Computed values

Crystal & Symmetry & experimental value & Method & Result \\
\hline
U₂K₅O₄F₉ & C2/c, No. 15 & U2K5O4F9 (phase not stated): refractive index 1.479 (at 589 nm, least principal value) & r²SCAN shifted to the HSE06 gap + spin-orbit coupling & refractive index at 589 nm (at 22° from a) 1.52; refractive index at 589 nm (at 33° from c) 1.55; refractive index at 589 nm (along b) 1.63 \\
Ba(OH)I & Pnma & - & r²SCAN+rVV10 shifted to the HSE06 gap & refractive index at 589 nm (along a) 1.91; refractive index at 589 nm (along b) 1.94; refractive index at 589 nm (along c) 1.90 \\
ZnH2Se2O8 & P21/c & - & r²SCAN shifted to the HSE06 gap & refractive index at 589 nm (at 4° from c) 1.71; refractive index at 589 nm (along b) 1.72; refractive index at 589 nm (nearly perpendicular to the bc plane) 1.75 \\
CsSbS₆ & P2₁/c, No. 14 & - & r²SCAN+rVV10 shifted to the HSE06 gap & refractive index at 589 nm (along b) 2.38; refractive index at 589 nm (at 36° from a) 2.64; refractive index at 589 nm (at 17° from c) 2.80 \\
C₄H₁₆CoN₁₁O₃ & C2/c, No. 15 & - & r²SCAN+rVV10 shifted to the HSE06 gap & refractive index at 589 nm (at 40° from c) 1.63; refractive index at 589 nm (along b) 1.88; refractive index at 589 nm (at 50° from a) 1.93 \\
ordered AgCd₀.₅Zn₁.₅GaS₄ & P1, No. 1 & - & r²SCAN shifted to the HSE06 gap & refractive index at 589 nm (nearly perpendicular to the ac plane) 2.46; refractive index at 589 nm (at 8° from c) 2.46; refractive index at 589 nm (at 5° from a) 2.48 \\
Al₄SrSe₇ & Pmn2₁, No. 31 & - & r²SCAN+rVV10 shifted to the HSE06 gap & refractive index at 589 nm (along a) 2.46; refractive index at 589 nm (along b) 2.41; refractive index at 589 nm (along c) 2.41 \\
N3H13S2O8 & C2/c & refractive index 1.526 (letovicite, single crystal, at 589 nm, single listed index) & r²SCAN+rVV10 shifted to the HSE06 gap & refractive index at 589 nm (at 24° from a) 1.54; refractive index at 589 nm (at 14° from c) 1.56; refractive index at 589 nm (along b) 1.57 \\
Ba2RhOF6 & Cc & - & r²SCAN shifted to the HSE06 gap & refractive index at 589 nm (along c) 1.98; refractive index at 589 nm (perpendicular to the bc plane) 1.69; refractive index at 589 nm (along b) 1.74 \\
KWSbO6 & Ima2 & - & r²SCAN shifted to the HSE06 gap & refractive index at 589 nm (along a) 1.94; refractive index at 589 nm (along b) 1.98; refractive index at 589 nm (along c) 1.95 \\
C₁₀H₁₈O₄Pb & P-1, No. 2 & - & r²SCAN+rVV10 shifted to the HSE06 gap & refractive index at 589 nm (at 42° from b) 1.67; refractive index at 589 nm (at 50° from c) 1.67; refractive index at 589 nm (at 41° from c) 1.71 \\
Tl2CuPSe4 & I-4 & - & r²SCAN+rVV10 shifted to the HSE06 gap & refractive index at 589 nm (across c) 3.81; refractive index at 589 nm (along c) 3.47 \\